Relaxed structures from a DFT study of the Cd vacancy at the Te core of the 30° Shockley partial in CdTe (F-43m)

They can include metastable forms and reference structures, such as a clean host or a free molecule. Learned potentials proposed many of the starting structures, and made any amorphous part.

The defect in the dipole's cell (Cd287Te288, charge -2), relaxed in r2SCAN:
575
Lattice="24.8616 -22.7179 1.0841 23.4425 22.7179 -1.3517 0 0 18.5481" pbc="T T T"
Cd 33.17 11.868 -0.668
Te 30.511 10.884 -0.554
Cd 17.093 11.761 -0.556
Te 17.132 14.62 -0.554
Te 27.878 7.084 -0.459
Cd 22.458 7.974 -0.454
Cd 30.535 8.058 -0.533
Te 22.471 10.823 -0.492
Cd 25.144 11.792 -0.491
Te 25.178 14.633 -0.466
Cd 19.822 15.556 -0.476
Cd 27.853 15.614 -0.508
Cd 27.949 4.252 -0.363
Te 19.892 18.407 -0.394
Te 27.916 18.446 -0.423
Cd 22.586 19.373 -0.376
Cd 25.525 0.465 -0.155
Te 30.872 -0.509 -0.134
Cd 33.49 0.509 -0.129
Te 20.361 -4.277 0.12
Cd 31.101 -3.35 0.105
Cd 23.017 -3.324 0.064
Te 36.624 -4.212 0.205
Cd 17.293 0.377 0.212
Cd 36.604 -7.095 0.321
Cd 12.404 -7.081 0.616
Cd 39.336 -3.388 0.603
Cd 15.011 -3.304 0.569
Te 9.73 -8.037 0.738
Te 12.363 -4.293 0.728
Te 47.603 -0.499 0.845
Cd 7.152 -3.263 0.851
Te 39.597 -0.508 0.9
Cd 44.952 0.464 0.909
Te 7.292 -0.441 0.961
Cd 4.651 0.498 1.054
Te 14.773 -0.544 1.31
Te 4.887 3.33 1.317
Cd 7.627 4.212 1.345
Cd 39.952 4.374 1.317
Te 7.661 7.081 1.435
Te 39.925 7.179 1.404
Te 13.029 3.079 1.544
Cd 10.365 7.999 1.536
Cd 37.235 0.755 1.562
Te 37.25 3.514 1.632
Cd 34.528 8.12 1.626
Te 34.518 10.931 1.643
Cd 13.07 11.788 1.637
Cd 15.586 4.164 1.747
Te 15.751 7.03 1.725
Te 31.89 7.112 1.783
Cd 18.428 7.961 1.815
Te 18.445 10.819 1.767
Te 26.501 10.864 1.826
Cd 21.122 11.768 1.823
Cd 29.169 11.835 1.77
Te 21.161 14.617 1.842
Te 29.183 14.664 1.805
Te 21.255 3.297 1.926
Cd 31.932 4.289 1.866
Te 23.851 7.078 1.871
Cd 26.521 8.029 1.858
Cd 23.842 15.581 1.854
Te 23.908 18.423 1.937
Cd 26.592 19.406 1.899
Te 29.302 3.29 1.962
Cd 23.92 4.243 1.962
Te 26.865 -0.491 2.186
Te 34.871 -0.505 2.202
Cd 21.639 0.497 2.179
Cd 29.518 0.463 2.171
Te 19.039 -0.552 2.261
Cd 24.406 -18.449 2.436
Te 24.38 -4.262 2.387
Te 32.491 -4.265 2.439
Cd 27.051 -3.325 2.373
Te 21.72 -19.422 2.509
Te 24.472 -15.61 2.526
Cd 27.162 -14.662 2.494
Te 27.175 -11.818 2.524
Cd 29.866 -10.889 2.536
Te 29.848 -8.039 2.495
Cd 24.454 -7.097 2.488
Cd 32.538 -7.126 2.547
Cd 19.073 -3.37 2.483
Cd 35.188 -3.375 2.49
Cd 19.172 -14.623 2.618
Te 35.24 -11.851 2.613
Cd 21.82 -10.867 2.571
Te 21.781 -8.038 2.55
Te 19.14 -11.804 2.66
Te 37.949 -8.056 2.655
Cd 16.445 -7.27 2.695
Te 16.486 -4.465 2.672
Cd 40.648 -7.159 2.846
Cd 13.757 -10.875 2.851
Te 13.742 -8.066 2.911
Te 40.707 -4.293 2.921
Te 11.231 -0.35 2.918
Cd 43.419 -3.37 3.011
Cd 8.409 -7.063 3.062
Cd 11.082 -3.126 3.052
Te 8.445 -4.249 3.157
Te 43.602 -0.518 3.218
Cd 40.984 0.508 3.226
Te 3.293 -0.471 3.368
Cd 8.622 0.446 3.351
Cd 0.641 0.478 3.438
Te 41.185 3.316 3.621
Te 8.948 3.308 3.677
Cd 11.722 4.209 3.725
Cd 38.583 8.108 3.739
Te 11.688 7.068 3.878
Te 35.895 7.21 3.935
Cd 35.854 4.412 3.965
Cd 14.388 7.949 4.036
Te 14.409 10.824 3.969
Cd 33.178 11.881 3.97
Te 15.045 -0.629 4.124
Te 17.186 3.237 4.074
Te 19.806 7.05 4.145
Cd 30.539 8.065 4.105
Te 22.475 10.84 4.147
Te 30.519 10.892 4.083
Cd 17.092 11.756 4.081
Cd 25.149 11.797 4.147
Te 17.131 14.617 4.083
Cd 27.847 15.609 4.129
Te 33.281 3.318 4.193
Cd 19.841 4.202 4.23
Te 27.883 7.09 4.177
Cd 22.479 7.995 4.189
Te 25.172 14.636 4.172
Cd 19.82 15.553 4.161
Te 19.89 18.405 4.244
Te 27.89 18.44 4.214
Te 25.298 3.299 4.292
Cd 27.953 4.258 4.273
Cd 22.583 19.373 4.261
Te 22.904 -0.486 4.534
Te 30.87 -0.506 4.507
Cd 17.657 0.452 4.501
Cd 25.55 0.474 4.513
Cd 33.49 0.51 4.51
Cd 28.416 -18.446 4.72
Te 28.415 -4.263 4.705
Cd 23.054 -3.316 4.714
Cd 31.098 -3.346 4.743
Te 25.717 -19.404 4.751
Cd 20.428 -18.439 4.835
Te 28.492 -15.6 4.811
Cd 31.198 -14.681 4.834
Cd 25.831 -10.876 4.841
Te 25.801 -8.035 4.813
Cd 28.483 -7.107 4.806
Te 20.406 -4.287 4.814
Te 36.623 -4.214 4.844
Te 20.469 -15.609 4.931
Cd 23.151 -14.654 4.85
Te 23.149 -11.818 4.89
Te 31.211 -11.825 4.857
Cd 33.911 -10.912 4.936
Te 33.912 -8.044 4.875
Cd 20.447 -7.111 4.886
Cd 15.101 -3.409 4.896
Cd 17.811 -10.911 5.013
Te 17.795 -8.097 5.032
Cd 36.601 -7.097 4.958
Te 15.117 -11.797 5.157
Cd 12.413 -7.052 5.229
Cd 39.336 -3.39 5.241
Te 12.414 -4.242 5.295
Te 9.742 -8.021 5.368
Cd 12.188 0.38 5.411
Cd 7.129 -3.3 5.481
Te 39.599 -0.509 5.541
Te 47.6 -0.499 5.484
Cd 44.95 0.466 5.547
Te 7.221 -0.471 5.631
Cd 4.595 0.511 5.71
Te 4.88 3.337 5.956
Cd 7.614 4.248 5.975
Cd 39.952 4.371 5.957
Te 39.927 7.176 6.045
Te 13.037 3.125 6.06
Te 7.655 7.102 6.081
Cd 37.236 0.752 6.204
Cd 10.376 7.964 6.222
Te 37.25 3.512 6.272
Cd 34.533 8.135 6.262
Te 34.53 10.948 6.279
Cd 13.065 11.788 6.274
Cd 15.748 4.026 6.386
Te 15.733 6.933 6.353
Te 31.895 7.12 6.421
Te 18.432 10.797 6.404
Cd 29.172 11.834 6.407
Te 29.183 14.663 6.44
Cd 31.934 4.296 6.504
Te 23.858 7.075 6.509
Cd 18.393 7.933 6.45
Cd 26.525 8.028 6.496
Te 26.504 10.864 6.463
Cd 21.109 11.757 6.462
Te 21.154 14.609 6.48
Cd 23.833 15.575 6.494
Cd 26.582 19.4 6.543
Te 21.26 3.297 6.563
Te 29.304 3.296 6.601
Cd 23.927 4.236 6.6
Te 23.899 18.418 6.576
Te 26.879 -0.49 6.846
Te 34.868 -0.505 6.843
Cd 21.505 0.473 6.811
Cd 29.53 0.47 6.818
Te 18.862 -0.482 6.89
Te 24.389 -4.258 7.049
Cd 27.059 -3.325 7.022
Te 21.714 -19.419 7.149
Cd 24.399 -18.445 7.073
Cd 27.157 -14.658 7.129
Te 29.843 -8.035 7.132
Cd 24.459 -7.093 7.136
Te 32.487 -4.261 7.077
Cd 35.186 -3.375 7.127
Cd 19.006 -3.31 7.087
Te 24.468 -15.607 7.166
Te 27.17 -11.813 7.162
Cd 21.826 -10.864 7.219
Cd 29.86 -10.885 7.168
Te 21.787 -8.036 7.213
Cd 32.534 -7.121 7.179
Cd 19.178 -14.637 7.269
Te 35.245 -11.878 7.263
Te 19.153 -11.819 7.331
Te 37.949 -8.058 7.291
Cd 16.418 -7.091 7.313
Te 16.37 -4.281 7.275
Cd 13.766 -10.835 7.478
Te 13.746 -8.021 7.535
Cd 40.648 -7.161 7.483
Te 40.709 -4.295 7.558
Cd 43.421 -3.371 7.65
Cd 11.103 -3.198 7.622
Cd 8.411 -7.071 7.698
Te 8.448 -4.256 7.783
Te 43.608 -0.519 7.86
Te 11.302 -0.443 7.919
Cd 8.674 0.424 7.91
Cd 40.99 0.508 7.866
Te 3.272 -0.476 8.026
Cd 0.623 0.478 8.085
Te 8.936 3.278 8.296
Te 41.188 3.317 8.261
Cd 11.723 3.987 8.416
Cd 38.583 8.124 8.372
Te 11.713 6.916 8.512
Cd 35.853 4.419 8.601
Te 35.897 7.219 8.571
Cd 14.377 7.92 8.647
Te 14.403 10.797 8.595
Cd 33.176 11.876 8.607
Cd 30.539 8.062 8.743
Te 30.518 10.889 8.721
Cd 17.084 11.747 8.714
Te 17.128 14.609 8.719
Te 17.197 3.227 8.768
Te 33.281 3.321 8.831
Te 19.808 7.053 8.775
Te 27.882 7.087 8.816
Cd 22.482 7.998 8.82
Te 22.478 10.842 8.782
Cd 25.153 11.801 8.782
Te 25.178 14.641 8.807
Cd 19.817 15.551 8.799
Cd 27.853 15.615 8.764
Te 27.907 18.448 8.848
Te 14.888 -0.569 8.882
Te 25.294 3.297 8.934
Cd 19.85 4.204 8.863
Cd 27.949 4.254 8.912
Te 19.892 18.403 8.883
Cd 22.586 19.371 8.905
Cd 25.505 0.468 9.143
Te 22.849 -0.477 9.154
Te 30.868 -0.504 9.156
Cd 17.451 0.39 9.243
Cd 33.488 0.512 9.152
Te 25.71 -19.405 9.386
Cd 28.406 -18.444 9.356
Te 28.482 -15.6 9.447
Cd 28.484 -7.107 9.449
Te 28.415 -4.262 9.355
Te 20.348 -4.245 9.428
Cd 23.011 -3.307 9.35
Cd 31.098 -3.345 9.385
Cd 20.43 -18.437 9.481
Cd 23.153 -14.651 9.494
Cd 31.179 -14.664 9.471
Te 23.151 -11.814 9.539
Te 31.209 -11.812 9.491
Cd 25.833 -10.873 9.485
Te 25.801 -8.032 9.462
Te 33.913 -8.033 9.507
Cd 20.423 -7.072 9.52
Te 36.624 -4.214 9.479
Te 20.471 -15.606 9.586
Cd 17.797 -10.851 9.64
Cd 33.908 -10.896 9.56
Te 17.759 -8.031 9.639
Cd 36.604 -7.097 9.595
Cd 15.042 -3.238 9.63
Te 15.115 -11.779 9.784
Cd 12.411 -7.056 9.871
Te 12.392 -4.256 9.938
Cd 39.337 -3.39 9.877
Te 9.739 -8.027 10.006
Cd 7.145 -3.282 10.114
Te 47.612 -0.501 10.142
Te 7.26 -0.45 10.24
Te 39.597 -0.509 10.175
Cd 44.959 0.459 10.192
Cd 4.619 0.501 10.343
Te 4.879 3.333 10.585
Cd 7.601 4.258 10.593
Cd 39.954 4.385 10.592
Te 7.655 7.109 10.701
Te 39.925 7.191 10.679
Cd 37.239 0.761 10.837
Te 13.117 3.199 10.83
Cd 10.377 7.973 10.781
Te 37.253 3.52 10.907
Cd 34.53 8.132 10.9
Te 34.526 10.944 10.917
Cd 13.073 11.776 10.905
Cd 15.779 4.174 11.036
Te 15.761 7.036 10.996
Te 18.447 10.83 11.042
Cd 29.172 11.835 11.044
Cd 31.927 4.291 11.142
Te 23.854 7.078 11.146
Te 31.892 7.116 11.059
Cd 18.439 7.974 11.087
Cd 26.523 8.029 11.133
Te 26.504 10.865 11.1
Cd 21.126 11.775 11.099
Te 21.166 14.624 11.117
Te 29.182 14.665 11.077
Cd 23.847 15.585 11.132
Cd 13.592 0.348 11.155
Te 21.255 3.301 11.207
Te 29.296 3.292 11.241
Cd 23.92 4.24 11.24
Te 23.921 18.427 11.215
Cd 26.607 19.41 11.184
Te 26.836 -0.487 11.486
Te 34.876 -0.503 11.478
Cd 21.505 0.477 11.466
Cd 29.494 0.464 11.455
Te 18.862 -0.474 11.565
Cd 24.406 -18.451 11.716
Te 32.494 -4.263 11.714
Te 24.356 -4.247 11.685
Cd 18.997 -3.297 11.749
Cd 27.033 -3.322 11.658
Te 21.722 -19.427 11.787
Te 24.474 -15.613 11.803
Cd 27.161 -14.662 11.774
Te 27.177 -11.819 11.799
Cd 29.865 -10.887 11.811
Te 21.762 -8.01 11.847
Te 29.85 -8.038 11.769
Cd 24.441 -7.083 11.773
Cd 32.539 -7.122 11.818
Cd 35.19 -3.373 11.763
Cd 19.168 -14.594 11.904
Te 35.246 -11.874 11.876
Cd 21.812 -10.841 11.854
Te 37.951 -8.067 11.925
Te 16.36 -4.276 11.924
Te 19.13 -11.771 11.967
Cd 16.414 -7.089 11.964
Cd 13.763 -10.846 12.115
Cd 40.648 -7.165 12.12
Te 13.746 -8.033 12.171
Te 40.708 -4.298 12.194
Cd 8.41 -7.071 12.332
Cd 43.419 -3.374 12.287
Cd 11.113 -3.271 12.291
Te 8.438 -4.253 12.424
Te 11.184 -0.458 12.489
Te 43.6 -0.521 12.495
Cd 40.985 0.511 12.499
Cd 8.561 0.545 12.561
Te 3.331 -0.468 12.688
Cd 0.67 0.472 12.731
Te 41.186 3.319 12.893
Te 8.946 3.352 12.922
Cd 38.586 8.13 13.011
Cd 11.711 4.2 13.083
Te 11.697 7.062 13.135
Cd 35.854 4.422 13.238
Te 35.9 7.222 13.208
Te 14.411 10.823 13.242
Cd 33.172 11.873 13.246
Cd 14.399 7.949 13.317
Te 17.2 3.287 13.41
Te 19.812 7.071 13.423
Cd 30.532 8.059 13.38
Te 22.482 10.849 13.421
Te 30.514 10.886 13.359
Cd 17.094 11.757 13.36
Cd 25.157 11.807 13.421
Te 17.133 14.618 13.359
Te 25.186 14.646 13.446
Cd 19.823 15.554 13.438
Cd 27.863 15.624 13.406
Te 33.283 3.322 13.466
Cd 19.867 4.228 13.513
Te 27.876 7.082 13.454
Cd 22.489 8.006 13.462
Te 19.895 18.405 13.519
Te 27.93 18.457 13.49
Cd 22.59 19.371 13.539
Te 25.279 3.292 13.576
Cd 27.937 4.248 13.552
Te 14.896 -0.483 13.69
Te 22.792 -0.47 13.838
Te 30.871 -0.507 13.776
Cd 25.46 0.461 13.793
Cd 33.489 0.513 13.781
Cd 17.508 0.487 13.889
Te 25.727 -19.407 14.026
Cd 28.425 -18.451 14.002
Te 28.415 -4.266 13.976
Cd 22.99 -3.3 13.997
Cd 31.097 -3.347 14.016
Cd 20.43 -18.438 14.109
Te 28.495 -15.605 14.086
Cd 23.153 -14.652 14.124
Cd 31.197 -14.678 14.116
Te 31.215 -11.823 14.129
Cd 25.835 -10.876 14.116
Te 25.804 -8.037 14.082
Te 33.916 -8.044 14.141
Cd 28.486 -7.109 14.081
Te 20.32 -4.229 14.097
Te 36.625 -4.215 14.114
Te 20.471 -15.607 14.201
Te 23.153 -11.817 14.157
Cd 33.915 -10.911 14.191
Cd 20.404 -7.06 14.167
Cd 36.604 -7.099 14.226
Cd 14.993 -3.246 14.216
Cd 17.784 -10.804 14.291
Te 17.727 -7.977 14.321
Te 15.116 -11.771 14.426
Cd 12.409 -7.093 14.508
Cd 39.337 -3.389 14.513
Te 9.73 -8.029 14.644
Te 12.386 -4.286 14.595
Cd 7.171 -3.264 14.769
Te 39.596 -0.508 14.81
Te 47.605 -0.501 14.762
Cd 44.954 0.465 14.819
Te 7.373 -0.438 14.954
Cd 12.46 0.363 14.954
Cd 4.712 0.488 15.015
Te 4.903 3.329 15.229
Cd 39.952 4.377 15.228
Cd 7.63 4.239 15.278
Te 39.925 7.182 15.314
Te 12.983 3.211 15.419
Te 7.662 7.098 15.353
Cd 37.234 0.755 15.472
Te 37.25 3.515 15.542
Cd 10.371 7.993 15.467
Cd 34.533 8.138 15.535
Cd 13.069 11.797 15.545
Te 15.731 6.96 15.648
Te 34.532 10.95 15.554
Cd 15.695 4.061 15.687
Te 31.895 7.119 15.694
Cd 18.399 7.938 15.735
Te 18.437 10.801 15.683
Te 26.501 10.86 15.738
Cd 21.114 11.759 15.739
Cd 29.168 11.836 15.681
Te 29.189 14.666 15.716
Cd 31.931 4.295 15.776
Te 23.847 7.063 15.785
Cd 26.514 8.023 15.771
Te 21.16 14.611 15.755
Cd 23.841 15.577 15.768
Te 23.914 18.419 15.85
Cd 26.6 19.399 15.817
Te 21.229 3.286 15.859
Te 29.302 3.293 15.874
Cd 23.903 4.221 15.887
Te 26.87 -0.497 16.09
Te 34.87 -0.506 16.111
Cd 21.37 0.456 16.143
Cd 29.521 0.466 16.08
Cd 24.407 -18.45 16.348
Te 24.376 -4.262 16.298
Te 32.492 -4.265 16.346
Cd 27.048 -3.331 16.286
Te 18.687 -0.443 16.321
Te 21.721 -19.421 16.419
Te 24.474 -15.611 16.435
Cd 27.163 -14.662 16.406
Te 27.177 -11.818 16.433
Cd 29.867 -10.89 16.445
Te 29.849 -8.04 16.403
Cd 24.454 -7.096 16.399
Cd 32.539 -7.125 16.448
Cd 35.189 -3.376 16.398
Cd 18.943 -3.268 16.401
Cd 19.173 -14.625 16.527
Te 35.244 -11.855 16.525
Cd 21.825 -10.862 16.481
Te 21.781 -8.035 16.457
Te 19.147 -11.805 16.568
Te 37.95 -8.05 16.563
Cd 16.365 -6.955 16.632
Te 16.256 -4.122 16.644
Cd 13.772 -10.835 16.758
Te 13.742 -8.021 16.825
Cd 40.65 -7.157 16.757
Te 40.709 -4.291 16.831
Cd 43.421 -3.369 16.922
Cd 11.139 -3.205 16.936
Cd 8.417 -7.059 16.978
Te 8.47 -4.244 17.072
Te 43.602 -0.517 17.128
Cd 40.985 0.509 17.135
Te 3.297 -0.477 17.287
Cd 8.879 0.429 17.276
Te 11.517 -0.49 17.401
Cd 0.646 0.48 17.35
Te 41.186 3.318 17.53
Te 8.981 3.294 17.577
Cd 38.582 8.115 17.646
Cd 11.746 4.133 17.835
Te 11.7 7.027 17.783
Te 35.895 7.214 17.843
Cd 35.853 4.415 17.873
Cd 14.38 7.961 17.942
Te 14.408 10.832 17.873
Te 17.102 3.176 18.077
Te 33.281 3.318 18.101
Cd 19.77 4.148 18.148
Te 19.787 7.009 18.056
Te 25.294 3.292 18.208
Te 22.875 -0.495 18.389
Cd 28.425 -18.45 18.632
Te 28.418 -4.267 18.614
Te 25.724 -19.404 18.66
Cd 20.43 -18.44 18.746
Te 28.492 -15.604 18.721
Te 25.805 -8.039 18.72
Cd 28.488 -7.112 18.717
Te 20.471 -15.609 18.839
Cd 23.154 -14.656 18.76
Cd 31.194 -14.677 18.756
Te 23.153 -11.82 18.796
Te 31.213 -11.822 18.768
Cd 25.836 -10.879 18.752
Cd 33.907 -10.894 18.834
Te 33.912 -8.031 18.781
Cd 20.43 -7.102 18.78
Cd 17.797 -10.875 18.886
Te 17.764 -8.055 18.864
Te 15.114 -11.789 19.062
